crystal, system, theory, remark, relative energy at s = 0.34 Å [meV per 5-atom cell], relative energy at s = 0.68 Å [meV per 5-atom cell], relative energy at s = 1.13 Å [meV per 5-atom cell], relative energy at s = 1.48 Å [meV per 5-atom cell], relative energy at s = 1.85 Å [meV per 5-atom cell], relative energy at s = 2.25 Å [meV per 5-atom cell]
"α-In₂Se₃-type monolayer AlInS₃ (S-Al-S-In-S, bottom to top)", "the polar form is the one with its fourfold metal below, uniform polarization reversal at fixed lattice, starting with the fourfold metal below and sixfold above, s is the path length over all atoms", r2SCAN+rVV10, not checked against measurements, 12.4, 43.6, 98.4, 144.8, 190.7, 250.1